Simulation summary

[rev-vdW-DF2//r2SCAN+rVV10] rearranged form of fluorinated monoclinic HfO2(-111), with F, after replacing 1.5 O per nm² by 2 F each, reaction O(surface) + F2(g) → 2 F(surface) + 1/2 O2(g), 1.31 nm² cell (remark: not checked against measurements; a rebuilt layer, which a real surface needn't reach): average ΔE of reaction over the coverage range from zero to the present coverage = -4.17 eV
[RPBE//r2SCAN+rVV10] Al(110) slab, initially bare, with F surface coverage of 13.3 atoms per square nanometre, reaction HF(g) → F(surface) + 1/2 H2(g), surface unit cell of 0.90 nm² (remark: r2SCAN+rVV10 missed its lab check; a rebuilt layer, which a real surface needn't reach): average ΔE of reaction over the coverage range from zero to the present coverage = -1.55 eV
[r2SCAN+rVV10] clean p(2×2)-reconstructed Si(100) surface with asymmetric (buckled) dimers after uptake of 8.5 F atoms/nm², reaction 1/2 F2(g) → F(surface), surface unit cell of 1.18 nm² (remark: this method missed its lab check on metals; a rebuilt layer, which a real surface needn't reach): average ΔE of reaction over the coverage range from zero to the present coverage = -4.75 eV, avg. reaction energy, initial coverage 6.8 nm⁻², final coverage as stated = -4.27 eV
[rev-vdW-DF2//r2SCAN+rVV10] HF-exposed fluorinated α-Al2O3(0001) (starting surface 15.3 bridging F/nm², HF uptake 0.7 per nm²), reaction HF(g) → HF(surface, split or whole), surface unit cell of 1.37 nm² (remark: not checked against measurements): average ΔE of reaction over the coverage range from zero to the present coverage = -0.12 eV